{"compound": "RaLaCuS3", "space_group": "Cmcm, no. 63", "method": "r2SCAN + SOC", "spin splitting of the valence band [meV]": 0.00, "linear-in-k valence-band spin-splitting parameter [eV Å]": 0.00, "SOC-induced conduction-band spin splitting [meV]": 0.00, "conduction-band spin-splitting constant α [eV Å]": 0.00}
{"compound": "NaCaYCdF8", "space_group": "I-4m2, no. 119", "method": "r2SCAN + SOC", "spin splitting of the valence band [meV]": 0.00, "SOC-induced conduction-band spin splitting [meV]": 0.00}
{"compound": "LiRaYO3", "space_group": "Cmcm", "method": "r2SCAN + SOC", "spin splitting of the valence band [meV]": 0.00, "linear-in-k valence-band spin-splitting parameter [eV Å]": 0.00, "SOC-induced conduction-band spin splitting [meV]": 0.00, "conduction-band spin-splitting constant α [eV Å]": 0.00}
{"compound": "K2LaBiTe4", "space_group": "P2/m, no. 10", "method": "r2SCAN + SOC", "spin splitting of the valence band [meV]": 0.00, "linear-in-k valence-band spin-splitting parameter [eV Å]": 0.00, "SOC-induced conduction-band spin splitting [meV]": 0.00, "conduction-band spin-splitting constant α [eV Å]": 0.00}
{"compound": "TlOH", "space_group": "P21", "method": "r2SCAN + SOC", "spin splitting of the valence band [meV]": 11, "SOC-induced conduction-band spin splitting [meV]": 13, "conduction-band spin-splitting constant α [eV Å]": 0.37}
{"compound": "C14H13N3O6", "space_group": "P2_1, no. 4", "method": "r2SCAN + SOC", "spin splitting of the valence band [meV]": 0.00, "SOC-induced conduction-band spin splitting [meV]": 0.00}
{"compound": "CsBiSnI6", "space_group": "P312, no. 149", "method": "r2SCAN + SOC", "spin splitting of the valence band [meV]": 87, "SOC-induced conduction-band spin splitting [meV]": 58, "conduction-band spin-splitting constant α [eV Å]": 0.46}
{"compound": "Ba2MoO5", "space_group": "Pna2_1, no. 33", "method": "r2SCAN + SOC", "spin splitting of the valence band [meV]": 0.00, "SOC-induced conduction-band spin splitting [meV]": 0.00}
{"compound": "Cs3VO3S", "space_group": "P21/m", "method": "r2SCAN + SOC", "spin splitting of the valence band [meV]": 0.00, "linear-in-k valence-band spin-splitting parameter [eV Å]": 0.00, "SOC-induced conduction-band spin splitting [meV]": 0.00, "conduction-band spin-splitting constant α [eV Å]": 0.00}
{"compound": "PdTeBrCl", "space_group": "P-1, no. 2", "method": "r2SCAN + SOC", "spin splitting of the valence band [meV]": 0.00, "linear-in-k valence-band spin-splitting parameter [eV Å]": 0.00, "SOC-induced conduction-band spin splitting [meV]": 0.00, "conduction-band spin-splitting constant α [eV Å]": 0.00}
{"compound": "C8H16", "space_group": "P2_1/c, no. 14", "method": "r2SCAN + SOC", "spin splitting of the valence band [meV]": 0.00, "linear-in-k valence-band spin-splitting parameter [eV Å]": 0.00, "SOC-induced conduction-band spin splitting [meV]": 0.00, "conduction-band spin-splitting constant α [eV Å]": 0.00}
{"compound": "CaPb4Se5", "space_group": "I4/mmm", "method": "r2SCAN + SOC", "spin splitting of the valence band [meV]": 0.00, "linear-in-k valence-band spin-splitting parameter [eV Å]": 0.00, "SOC-induced conduction-band spin splitting [meV]": 0.00, "conduction-band spin-splitting constant α [eV Å]": 0.00}
{"compound": "C10H20N4O4S", "space_group": "P-1, no. 2", "method": "r2SCAN + SOC", "spin splitting of the valence band [meV]": 0.00, "linear-in-k valence-band spin-splitting parameter [eV Å]": 0.00, "SOC-induced conduction-band spin splitting [meV]": 0.00, "conduction-band spin-splitting constant α [eV Å]": 0.00}
{"compound": "RbNa3WO5", "space_group": "C2/m", "method": "r2SCAN + SOC", "spin splitting of the valence band [meV]": 0.00, "linear-in-k valence-band spin-splitting parameter [eV Å]": 0.00, "SOC-induced conduction-band spin splitting [meV]": 0.00, "conduction-band spin-splitting constant α [eV Å]": 0.00}
{"compound": "LiCdF3", "space_group": "P6322", "method": "r2SCAN + SOC", "spin splitting of the valence band [meV]": 0.00, "SOC-induced conduction-band spin splitting [meV]": 0.00}
{"compound": "C14H10Cl2Fe2O4Si", "space_group": "C2/c, no. 15", "method": "r2SCAN + SOC", "spin splitting of the valence band [meV]": 0.00, "linear-in-k valence-band spin-splitting parameter [eV Å]": 0.00, "SOC-induced conduction-band spin splitting [meV]": 0.00, "conduction-band spin-splitting constant α [eV Å]": 0.00}